* YSc2AlN4 (R3m): LDA (remark: doubtful: the gap is so narrow that the bands may be crossed or inverted) calculated E_g (direct) 1.247 eV
* WMoTe4 (Pmma): rev-vdW-DF2 formation energy -0.16 eV/atom
* NbWSe4 (C2/m), 2D form, 2 layers thick: r2SCAN+D3(BJ) mean NN distance 2.543 Å, vertical distance between the top and bottom atoms 9.856 Å, avg. interlayer spacing 6.456 Å
* In (Im-3m), (001)-oriented surface, 9.5 Å thick: PBEsol electronic density of states near the Fermi level (within about 0.2 eV) 0.453 states/eV per atom